DFT results

| Compound | Symmetry | System | Functional | Remark | Result | experiment |
|---|---|---|---|---|---|---|
| Hf₃Pd₅ | #123 | - | r2SCAN meta-GGA | - | length of lattice vector a 3.424 Å; unit-cell edge length c 11.71 Å; density 12.91 g/cm3; average distance from each atom to its closest neighbor 2.778 Å; shortest interatomic distance 2.731 Å | - |
| Sr₃Al₂O₆(101) surface | #139 | 7.4 Å thick film | r²SCAN+D4 | - | calculated band gap 2.97 eV | bulk Sr3Al2O6 (Pa-3): band gap = 6.3 eV |
| TlNiGaF₆ | #149 | - | DFT (PBEsol) | - | formation energy -2.13 eV per atom | - |
| WFe₄Zn | #216 | - | r2SCAN meta-GGA | - | near-Fermi-level density of states (DOS, window half-width ≈ 0.4 eV) 0.594 states/eV per atom; DOS spin polarization near EF 17.91 %; highest spin moment of any atom 2.350 μB | - |
| SnGeTe₃ | #162 | - | r²SCAN+rVV10 | - | near-Fermi-level density of states (DOS, window half-width ≈ 0.4 eV) 0.320 states/eV per atom | - |
| HfZr₂TiN₂ | #38 | - | vdW-DF | - | near-Fermi-level density of states (DOS, window half-width ≈ 0.4 eV) 0.534 states/eV per atom | - |
| Sn₃O₄ | #14 | arsenic at the oxygen position (AsO) (site 1 of 2), substitution level 1/16 | DFT-LDA | doubtful | total magnetic moment per cell 0.001 μB; highest spin moment of any atom 0.000 μB | - |
| Cs₃Ag₂Cl₃Br₂(100) surface | #139 | 10.2 Å thick film | DFT (PBEsol) | - | VBM depth below vacuum 4.98 eV | - |
| SrPt₄P₆ | #15 | yttrium at the strontium position (YSr), substitution level 1/4 | r2SCAN meta-GGA | - | energy of substitution 0.03 eV | - |
| MgZrAl(101̄0) surface | #189 | 6.8 Å thick film | WC | - | near-Fermi-level density of states (DOS, window half-width ≈ 0.2 eV) 1.092 states/eV per atom | - |
| BaNbNiAs₂ | #119 | - | DFT-LDA | - | near-Fermi-level density of states (DOS, window half-width ≈ 0.4 eV) 0.746 states/eV per atom | - |
| Ti2VB2 | P4/mbm | neutral Ti-on-V antisite, 30-atom cell, from the pure elements | SevenNet-l3i5 (machine-learned potential) | - | formation energy E_f 0.46 eV | - |